ordered VSi0.5Ge0.5 (Pmmm) / PW91 / DOS within ~0.2 eV of E_F 0.736 states/eV per atom